First-principles data

At the DD-r²SCANH with spin-orbit coupling level, wurtzstannite ZnCu2GeS4 shows a calculated band gap of 1.80 eV. Measurements on ZnCu2GeS4 (Pmn21) find a band gap of 2.07 eV (wurtz-stannite, indirect, E parallel to a, extrapolated to 0 K, polarised optical absorption).

According to HSE06 hybrid DFT, InZn3NaTe5 (P213, no. 198) has a calculated band gap of 1.76 eV.

According to HSE06 hybrid DFT, BaCaAl4Si4O16 (P-3) has a calculated band gap of 6.63 eV.

According to GW (G0W0@r²SCAN), Hf6YN9 (R-3, no. 148) (start: r²SCAN) has a calculated band gap of 2.71 eV.

According to DD-r²SCANH with spin-orbit coupling, La2O2CN2 (P-3m1, no. 164) has a calculated band gap of 5.89 eV.

At the DD-RSH-CAM with spin-orbit coupling level, YSiTe3 (R-3, no. 148) shows a calculated band gap of 1.51 eV.

At the r2SCAN meta-GGA level, AlZn5Pt2 (P4/mmm, no. 123) shows a calculated band gap of 0.00 eV.

At the DD-r²SCANH with spin-orbit coupling level, LaNaSe2 (I41/amd, no. 141) shows a calculated band gap of 3.16 eV.